First-principles data

r2SCAN+rVV10 run on K2Pb2O3 in I2_13 finished: calculated density = 6.17 g/cc, E_hull (compound itself excluded from the hull) = -56 meV atom⁻¹, E_coh = 3.82 eV per atom; vs experimental value: density = 5.98 g/cm³ (cubic)
r2SCAN run on Th4NiGe8 in Pmm2, (013)-oriented surface, no spin finished: surface formation energy = 1.14 J/m^2
r2SCAN run on SrCu2In2 in C2/m finished: bulk modulus K = 52 GPa
r2SCAN run on HfMoP in P-62m, (30-31)-oriented surface finished: surface formation energy = 2.55 J/m^2
r2SCAN run on antifluorite Rb2Se, (211)-oriented surface finished: surface formation energy = 0.29 J/m^2
r2SCAN run on LuNi4As2 in P4_2/mnm, (201)-oriented surface, no spin finished: surface formation energy = 1.54 J/m^2
r2SCAN run on Zr5TiN6 in C2/m finished: mean atomic volume = 11.7 Å3/atom
r2SCAN run on alpha-SbO2 finished: bulk modulus K = 106 GPa; vs experimental value: bulk modulus = 143 GPa (α)
r2SCAN run on Ca5La in P-6m2, (10-10)-oriented surface finished: surface formation energy = 0.56 J/m^2
r2SCAN run on Al3C in R-3m finished: net magnetization = 0.00 μB per atom
HSE06 run on Sc2V4O9 in P-3c1 finished: mean atomic volume = 10.6 Å3/atom
r2SCAN run on BaNi2Sb4 in Fddd finished: ΔEf = -0.37 eV per atom
r2SCAN run on CoAl2O4 in Fd-3m, (100)-oriented surface finished: surface formation energy = 1.73 J/m^2
HSE06+D3 run on YSe2S in Cmcm finished: ΔEf = -1.52 eV per atom
r2SCAN run on Pd5TlSe in P4/mmm finished: mean atomic volume = 17.0 Å3/atom
r2SCAN run on RbBiO2 in C2/c, (010) surface finished: surface formation energy = 0.18 J/m^2